Calculated properties

1. m-zirconia: r²SCAN mass per unit volume 5.78 g/cm^3, E$_{compound}$ − E$_{competing}$ phases -364 meV atom⁻¹, cohesive energy E$_{c}$ 7.53 eV per atom; vs experiment: density 5.73 g/cm³ (baddeleyite, single crystal, approximate, natural mineral), cohesive energy 7.562 eV per atom (monoclinic, 0 K)
2. ZnCdI$_{4}$ in I4$_{1}$cd, No. 110, temperature: 300: Boltzmann equation in r2SCAN direction-averaged lattice contribution to the thermal conductivity at 300 K from Boltzmann transport theory at the r2SCAN level 0.18 W/(m·K), r2SCAN BTE phonon thermal conductivity κ$_{ph}$ in the direction of poorest heat conduction at 300 K 0.16 W/(m·K), ratio of maximum to minimum directional lattice thermal conductivity at 300 K from the Boltzmann transport equation with the r2SCAN functional 1.50, mean relative phonon linewidth at 300 K (r2SCAN) 4.5 %, proportion of the phonon thermal conductivity due to interband tunnelling at 300 K in r2SCAN 47 %
3. AlGaGeSiAs$_{2}$ in P6$_{3}$mc, No. 186: HSE06 with spin-orbit coupling where it matters, over all directions average electron effective mass 0.36 mₑ
4. ZnCu$_{2}$Br$_{4}$ in I-42m, No. 121: DD-r2SCANH with spin-orbit coupling E$_{g}$^dir − E$_{g}$ (DD-r2SCANH) 0.00 eV
5. WLaB$_{4}$ in Pbam, No. 55: r²SCAN high-frequency dielectric constant ε$_{∞}$ 27.46, lowest optical phonon frequency ω$_{opt}$(Γ) 85 1/cm, ω$_{max}$(Γ) with LO–TO splitting 849 1/cm
6. YTe$_{2}$S in Cmcm, No. 63: r2SCAN+rVV10 net magnetization 0.00 μB per atom
7. BeSiB2O6 in Fdd2, temperature: 300, grain: 20: r²SCAN κ$_{ph}$ ∥ c (300 K, BTE, r2SCAN) 44.74 W/(m·K)
8. sodium tetrafluoroberyllate (Na$_{2}$BeF$_{4}$) in Ama2, No. 40: r²SCAN static dielectric constant 5.9
9. Mo$_{9}$In$_{2}$Au$_{2}$Se$_{11}$ in C2/c, No. 15: HSE enthalpy of formation -0.51 eV per atom
10. HfBaTe$_{3}$(100) in Pnma, No. 62: r²SCAN (remark: perhaps lowered by a distortion) γ$_{surf}$ 0.42 J/m^2
11. PtCuF$_{6}$ in P-1, No. 2, temperature: 300, mass of: Pt, mass: 72.6: Boltzmann equation in the hybrid HSE06, with Pt's mass set to 72.6 mean frequency-normalised phonon broadening at 300 K from HSE06 Boltzmann transport with one element's atomic mass artificially changed 4.54 %, κ$_{C}$/(κ$_{P}$ + κ$_{C}$) at T = 300 K (phonon BTE, HSE06, mass substitution on one element) 11.79 %, 4ph share of the total scattering rate of heat-carrying phonons at 300 K (HSE06 phonon BTE, mass substitution on one element) 11.6 %, Λ$_{50}$% of κ$_{L}$ accumulation (300 K, BTE, HSE06, one element's mass changed) 8.8 nm
12. LiCu in Pm-3m: r²SCAN second-largest principal plasma energy ħω_p as a fraction of the largest 1, solar absorptance of a flat surface 16 %, visible light transmission (VLT) at 10 nm film thickness 42 %, negative of the ratio of the real to the imaginary part of the permittivity at 633 nm 3.50, reflectivity R(λ = 633 nm) 89 %, difference in %R between polarizations (λ = 633 nm) 0 points
13. BeTi$_{3}$B$_{5}$ in R32, No. 155: r²SCAN electrical resistivity due to phonon scattering at 300 K in the direction of highest conductivity, calculated with r²SCAN 6.49 micro-ohm cm, maximum-to-minimum directional resistivity ratio from the r²SCAN functional 1.14, phonon-limited electrical resistivity at 77 K from the Ziman formula 0.20 micro-ohm cm, r2SCAN phonon-limited TCR at 300 K 0.536 % per K, Drude mean free time of electrons at 300 K from the r2SCAN functional 27.7 fs, intraband plasma energy at the r2SCAN level 5.11 eV
14. Cu$_{7}$Mn in Fm-3m, No. 225: r²SCAN B$_{0}$ 149 GPa
15. Zn$_{2}$Rh$_{3}$Mg in P-3m1, No. 164: r²SCAN calculated bandgap energy 0.00 eV
16. Ti$_{3}$Cu$_{4}$O$_{8}$ in R-3m, No. 166: r2SCAN+U mass per unit volume 4.91 g/cm^3, E$_{compound}$ − E$_{competing}$ phases 96 meV atom⁻¹